Simulation summary

| Crystal | Space group | Functional | Remark | Net magnetic moment [μB/atom] |
|---|---|---|---|---|
| A15 W3Si | Pm-3n | r2SCAN | - | 0.00 |
| Rh3Te2 | Cmcm, No. 63 | vdW-DF3-opt2 | - | 0.00 |
| SrSn3Se4 | Cmmm, No. 65 | r2SCAN | - | 0.00 |
| EuB2S4 | P21/c | r2SCAN | the magnetic order is undecided | 1.00 |
| Sc5Ru3 | P6_3/mcm, No. 193 | r2SCAN | - | 0.00 |
| HfCd | P4/nmm, No. 129 | r2SCAN | - | 0.00 |
| WAl | P4/nmm | r2SCAN | - | 0.00 |
| HgP2 | P6_3/mmc, No. 194 | r2SCANh | - | 0.00 |
| TaNb4C5 | Immm, No. 71 | r2SCAN | - | 0.00 |
| GdYV2O8 | I-4m2, No. 119 | r2SCAN+U | the magnetic order is undecided | 0.58 |
| Mg(BF4)F | C2/c, No. 15 | r2SCAN | - | 0.00 |
| Ti3Cu4Ga4 | Immm, No. 71 | r2SCAN | - | 0.00 |